Simulation summary

We ran r²SCAN+rVV10 on In4Al5Sb9 (I-4m2) and found that its donor level depth EC − ED (hydrogenic model) is 5.8 meV, its effective Bohr radius of a hydrogenic donor is 93.6 Å and its static relative permittivity εr screening a point charge is 13.4.

We ran r²SCAN+rVV10 on TlBaBiTeO6 (F-43m) and found that its donor level depth EC − ED (hydrogenic model) is 2.7 meV, its effective Bohr radius of a hydrogenic donor is 61.2 Å and its static relative permittivity εr screening a point charge is 44.7.

When orthorhombic Bi₂₄O₄₁V₂ (P222) is calculated with r2SCAN, the donor level depth EC − ED (hydrogenic model) is 8.5 meV, the effective Bohr radius of a hydrogenic donor is 16.9 Å and the static relative permittivity εr screening a point charge is 47.8.

When trigonal Ga₂Ge₃O₁₄SnSr₃ (P321) is calculated with r2SCAN, the donor level depth EC − ED (hydrogenic model) is 62.6 meV, the effective Bohr radius of a hydrogenic donor is 10.6 Å and the static relative permittivity εr screening a point charge is 11.1.

We ran r²SCAN+rVV10 on rhombohedral HgSe₃TeZn₃ (R3m) and found that its donor level depth EC − ED (hydrogenic model) is 8.0 meV, its effective Bohr radius of a hydrogenic donor is 72.7 Å and its static relative permittivity εr screening a point charge is 12.4.

We ran r²SCAN+rVV10 on Zn2InAsTe2 (Pmn21) and found that its donor level depth EC − ED (hydrogenic model) is 7.9 meV, its effective Bohr radius of a hydrogenic donor is 76.6 Å and its static relative permittivity εr screening a point charge is 11.8.

When ScSiSe3 (R-3) is calculated with r²SCAN+rVV10, the donor level depth EC − ED (hydrogenic model) is 212.1 meV, the effective Bohr radius of a hydrogenic donor is 3.2 Å and the static relative permittivity εr screening a point charge is 10.9.

We ran r2SCAN on tetragonal Ba₃In₂O₆ (I4/mmm) and found that its donor level depth EC − ED (hydrogenic model) is 16.3 meV, its effective Bohr radius of a hydrogenic donor is 20.0 Å and its static relative permittivity εr screening a point charge is 21.9.

We ran r2SCAN on orthorhombic titanium dioxide (TiO₂) (Pbcn) and found that its donor level depth EC − ED (hydrogenic model) is 0.8 meV and its static relative permittivity εr screening a point charge is 225.1.

We ran r2SCAN on orthorhombic sodium lanthanum titanate (NaLaTi₂O₆) (Pmc2₁) and found that its donor level depth EC − ED (hydrogenic model) is 1.5 meV, its effective Bohr radius of a hydrogenic donor is 33.0 Å and its static relative permittivity εr screening a point charge is 135.8.

When Ca2MgSeS2 (P3m1) is calculated with r2SCAN, the donor level depth EC − ED (hydrogenic model) is 59.0 meV, the effective Bohr radius of a hydrogenic donor is 9.7 Å and the static relative permittivity εr screening a point charge is 12.5.

We ran r²SCAN+rVV10 on cinnabar mercury telluride (P3₁21) and found that its donor level depth EC − ED (hydrogenic model) is 6.2 meV, its effective Bohr radius of a hydrogenic donor is 36.1 Å and its static relative permittivity εr screening a point charge is 32.3.

When Na2GeTeO6 (R3) is calculated with r2SCAN, the donor level depth EC − ED (hydrogenic model) is 159.76 meV, the effective Bohr radius of a hydrogenic donor is 6.3 Å and the static relative permittivity εr screening a point charge is 7.5.

When SnF3 (R-3) is calculated with r2SCAN, the donor level depth EC − ED (hydrogenic model) is 146.4 meV, the effective Bohr radius of a hydrogenic donor is 5.2 Å and the static relative permittivity εr screening a point charge is 11.5.

We ran r²SCAN+rVV10 on tetragonal BaS₂SeZr (P4/mbm) and found that its donor level depth EC − ED (hydrogenic model) is 1.3 meV, its effective Bohr radius of a hydrogenic donor is 73.0 Å and its static relative permittivity εr screening a point charge is 69.3.

When NaSrAs (P-62m) is calculated with r2SCAN, the donor level depth EC − ED (hydrogenic model) is 9.4 meV, the effective Bohr radius of a hydrogenic donor is 48.2 Å and the static relative permittivity εr screening a point charge is 15.9.

We ran r2SCAN on SiC (P-3m1) and found that its donor level depth EC − ED (hydrogenic model) is 77.4 meV, its effective Bohr radius of a hydrogenic donor is 9.5 Å and its static relative permittivity εr screening a point charge is 9.7.

We ran r²SCAN+rVV10 on cubic ClIn₂LiS₃ (P4₃32) and found that its donor level depth EC − ED (hydrogenic model) is 77.5 meV, its effective Bohr radius of a hydrogenic donor is 9.2 Å and its static relative permittivity εr screening a point charge is 10.4.

When Tl2Ga4O9 (P3c1) is calculated with r2SCAN, the donor level depth EC − ED (hydrogenic model) is 8.8 meV, the effective Bohr radius of a hydrogenic donor is 44.6 Å and the static relative permittivity εr screening a point charge is 18.4.

When tetragonal CaMg₄SSe₄ (I4/m) is calculated with r²SCAN+rVV10, the donor level depth EC − ED (hydrogenic model) is 21.8 meV, the effective Bohr radius of a hydrogenic donor is 18.8 Å and the static relative permittivity εr screening a point charge is 17.3.

When tetragonal In₂SSe₂ (I4₁md) is calculated with r²SCAN+rVV10, the donor level depth EC − ED (hydrogenic model) is 59.8 meV, the effective Bohr radius of a hydrogenic donor is 15.5 Å and the static relative permittivity εr screening a point charge is 7.9.

When orthorhombic Mg₅O₉Zn₄ (Cmc2₁) is calculated with r2SCAN, the donor level depth EC − ED (hydrogenic model) is 110.82 meV, the effective Bohr radius of a hydrogenic donor is 9.5 Å and the static relative permittivity εr screening a point charge is 6.9.

When monoclinic CuInSe₂Te₂Zn₂ (C2) is calculated with r²SCAN+rVV10, the donor level depth EC − ED (hydrogenic model) is 9.2 meV, the effective Bohr radius of a hydrogenic donor is 67.8 Å and the static relative permittivity εr screening a point charge is 11.5.

When orthorhombic InSe₃Y (Cmc2₁) is calculated with r²SCAN+rVV10, the donor level depth EC − ED (hydrogenic model) is 75.4 meV, the effective Bohr radius of a hydrogenic donor is 8.7 Å and the static relative permittivity εr screening a point charge is 10.9.

We ran r2SCAN on orthorhombic MgN₂Ti (Fdd2) and found that its donor level depth EC − ED (hydrogenic model) is 1.8 meV, its effective Bohr radius of a hydrogenic donor is 46.7 Å and its static relative permittivity εr screening a point charge is 86.1.

We ran r²SCAN+rVV10 on HgCd6Te7 (R3) and found that its donor level depth EC − ED (hydrogenic model) is 7.8 meV, its effective Bohr radius of a hydrogenic donor is 78.8 Å and its static relative permittivity εr screening a point charge is 11.7.

We ran r²SCAN+rVV10 on triclinic As₆GaIn₅Te₆Zn₆ (P1) and found that its donor level depth EC − ED (hydrogenic model) is 5.2 meV, its effective Bohr radius of a hydrogenic donor is 105.1 Å and its static relative permittivity εr screening a point charge is 13.1.

When BaSr3In2O6Cl2 (P21) is calculated with r²SCAN+rVV10, the donor level depth EC − ED (hydrogenic model) is 37.6 meV, the effective Bohr radius of a hydrogenic donor is 13.1 Å and the static relative permittivity εr screening a point charge is 14.7.

We ran r²SCAN+rVV10 on orthorhombic magnesium ditelluride (MgTe₂) (Pbca) and found that its donor level depth EC − ED (hydrogenic model) is 46.0 meV, its effective Bohr radius of a hydrogenic donor is 12.5 Å and its static relative permittivity εr screening a point charge is 12.4.

When BaZrO3 (Imma) is calculated with r2SCAN, the donor level depth EC − ED (hydrogenic model) is 4.72 meV, the effective Bohr radius of a hydrogenic donor is 28.4 Å and the static relative permittivity εr screening a point charge is 53.3.

We ran r²SCAN+rVV10 on monoclinic CuLiLu₂Se₄ (Pm) and found that its donor level depth EC − ED (hydrogenic model) is 66.2 meV, its effective Bohr radius of a hydrogenic donor is 8.5 Å and its static relative permittivity εr screening a point charge is 13.0.

When orthorhombic Al₂As₄Ba₃ (Pnma) is calculated with r²SCAN+rVV10, the donor level depth EC − ED (hydrogenic model) is 54.8 meV, the effective Bohr radius of a hydrogenic donor is 7.6 Å and the static relative permittivity εr screening a point charge is 17.7.